First-principles data

- ZnInGaTeSe3 (space group P1), (001) surface, ending in half a plane of Te over Se, from the bulk band edges: r²SCAN+rVV10 ionization potential 6.08 eV
- CuAl2-type iron distannide, (1 1 0) surface plane, outermost layer half a layer of Sn, subsurface Sn: r2SCAN meta-GGA work function 4.46 eV
- BaZn2Sb2 (space group Pnma), (001) surface, ending in Sb over Zn: r²SCAN+rVV10 E_surf 0.66 J m⁻²
- Ag2FeSnSe4 (space group Pmn21), (100) surface, ending in half a plane of Ag2Se2 over FeSnSe2, from the bulk band edges: r²SCAN+rVV10 E_vac − E_CBM 5.35 eV
- diamond (carbon), carbon–nitrogen complex (Cᵢ–N(C)): HSE06 hybrid DFT pair binding energy for N(C)• + Cᵢ× ⇌ (N(C)–Cᵢ)• (> 0 is attractive) 2.91 eV, pair binding energy for N(C)× + Cᵢ× ⇌ (N(C)–Cᵢ)× (> 0 is attractive) 5.62 eV, pair binding energy for N(C)× + Cᵢ′ ⇌ (N(C)–Cᵢ)′ (> 0 is attractive) 5.83 eV
- tetragonal Hf₃GeO₈ (space group I4̄2m), vanadium atom occupying a hafnium lattice site, site 4d at 0 0.5 0.25: HSE06 hybrid DFT E(2−/3−) - E_VBM 5.76 eV, E_CBM - E(2−/3−) 0.62 eV
- Li2CdSiS4 (space group Pmn21), Ni on Li's site: DD-RSH-CAM E(+/0) - E_VBM 3.63 eV, E_CBM - E(+/0) 1.13 eV
- monoclinic AgK₂As₃Se₆ (space group P2₁/c), selenium vacancy (VSe), site 4e at 0.09 0.22 0.06: DD-RSH-CAM (remark: further charges may be stable) E(2+/+) - E_VBM 0.30 eV, E_CBM - E(2+/+) 2.26 eV, E(+/0) - E_VBM 1.17 eV, E_CBM - E(+/0) 1.40 eV
- tetragonal Rh₃Hf₂Ca (space group P4/mmm), (1 0 0) surface plane, outermost layer half a layer of Rh, subsurface CaHf₂: r2SCAN meta-GGA work function 3.60 eV
- polar orthorhombic hafnium(IV) oxide, diffusion of interstitial nickel, q = 0: r2SCAN meta-GGA (remark: this method missed its lab check) [0 0 1] migration barrier 0.94 eV
- rhombohedral AgYTeS (space group R3̄m), (101̄1) surface plane, outermost layer Te, subsurface Ag: r²SCAN+rVV10 E_surf 0.72 J m⁻²
- Ga₁.₈₇₅Y₀.₁₂₅O₃ (space group C2/m), configurationally random alloy: r2SCAN meta-GGA formation energy per atom -2.16 eV per atom
- rosiaite-type calcium metaantimonate: r2SCAN meta-GGA calculated band gap 3.66 eV [experiment: band gap 3.6 eV (layered structure)]
- zinc-blende GaAs (space group F-43m), Be on Ga's site next to Si on As's site: HSE06 hybrid DFT pair binding energy for Be(Ga)′ + Si(As)′ + 2 h⁺ ⇌ (Be(Ga)–Si(As))× (> 0 is attractive) -0.07 eV, pair binding energy for Be(Ga)′ + Si(As)′ + h⁺ ⇌ (Be(Ga)–Si(As))′ (> 0 is attractive) -0.19 eV, pair binding energy for Be(Ga)′ + Si(As)′ ⇌ (Be(Ga)–Si(As))′′ (> 0 is attractive) -0.58 eV
- T2-Al₂MgC₂ (space group P3̄m1), magnesium vacancy (VMg), in the growth that favours it most: r²SCAN with HSE06 band edges (remark: further charges may be stable) defect formation energy at the valence band maximum (q = +2) 4.80 eV, defect formation energy at the valence band maximum (q = 0) 4.23 eV, defect formation energy at the valence band maximum (q = -1) 4.25 eV, defect formation energy at the valence band maximum (q = -2) 4.35 eV
- β-Ga2O3 (space group C2/m), Cr on Ga's site, site 4i at 0.34 0 0.19: r²SCAN with HSE06 band edges E(2+/+) - E_VBM 0.59 eV, E_CBM - E(2+/+) 3.59 eV, E(+/0) - E_VBM 1.67 eV, E_CBM - E(+/0) 2.51 eV
- MoNiP (space group P-62m), (10-10) surface, ending in Mo over P: r2SCAN meta-GGA outward relaxation of surface Mo atoms relative to the slab center -0.20 Å
- rhombohedral TaIr₃Ba₄O₁₂ (space group R3̄m), (101̄4) surface plane, outermost layer half a layer of Ba₂O₂, subsurface Ir: r2SCAN meta-GGA E_surf 1.51 J m⁻²
- tetragonal Sn₂AuLi₂ (space group I4₁/amd), (0 0 1) surface plane, outermost layer half a layer of Au, subsurface LiSn: r2SCAN meta-GGA E_surf 0.73 J m⁻²
- cubic BiSr₃N (space group Pm3̄m), lanthanum atom occupying a strontium lattice site (LaSr): r²SCAN+rVV10 with HSE06 band edges E(+/0) - E_VBM 0.92 eV, E_CBM - E(+/0) 0.01 eV
- tetragonal CuSrSF (space group P4/nmm), interstitial hydrogen atom (Hᵢ), in the growth that favours it most: r²SCAN with HSE06 band edges formation energy with the Fermi level at midgap 2.41 eV
- tetragonal Mg₂K₂AsP (space group P4mm), praseodymium atom occupying a potassium lattice site (PrK), site 1b at 0.5 0.5 0.28: r²SCAN+rVV10 with HSE06 band edges (remark: 4f levels left out) E(2+/+) - E_VBM 1.44 eV, E_CBM - E(2+/+) 0.83 eV, E(+/0) - E_VBM 2.04 eV, E_CBM - E(+/0) 0.23 eV
- monoclinic Zn₃CaF₈ (space group Cm), (0 1 0) surface plane, outermost layer Zn3CaF8, subsurface Zn3CaF8: r2SCAN meta-GGA calculated band gap at the surface 4.64 eV
- Tm4O4(BO3)Cl (space group P21/c), O vacancy, site 4e at 0.08 0.62 0.59: r²SCAN with HSE06 band edges (remark: further charges may be stable) number of unpaired electrons per defect of charge +2 0.00, number of unpaired electrons per defect of charge +1 1, number of unpaired electrons per defect of charge 0 0.00, number of unpaired electrons per defect of charge -1 1